{"compound": "In3Bi3S8", "space_group": "R-3m", "method": "r2SCAN", "volume per atom [Å^3/atom]": 26.9}
{"compound": "Ba2EuCu6Al3", "space_group": "#12", "method": "HSE06", "volume per atom [Å^3/atom]": 22.8}
{"compound": "Ta8Pd", "space_group": "#139", "method": "PBEsol", "volume per atom [Å^3/atom]": 17.3}
{"compound": "BaMo3Se3", "space_group": "#176", "method": "r2SCAN", "volume per atom [Å^3/atom]": 22.7}